According to r2SCAN, the 13 O atoms (those within 4 Å of the defect) at an O vacancy holding one H (charge -1; as H on metal; the missing O was bonded to 2 In, 1 Ga and 1 Zn; nearest metals Ga at 1.7 Å, Zn at 2.6 Å, In at 2.6 Å, In at 3.0 Å and Zn at 3.4 Å) in amorphous InGaZnO4 of low density (4.75 g/cm³) (remark: not checked against measurements; a learned potential made the glass; it may ionize in a larger cell; metals trap two of the electrons, and in HSE06 such forms are almost never as stable as charge +1; includes a lasting rearrangement of the glass; without the cell's charged background, about 0.2 eV higher per unit of positive charge) has an initial-state ⟨E$_{B}$(defect) − E$_{B}$(no defect)⟩ for the O 1s level of the same atoms of -0.20 eV.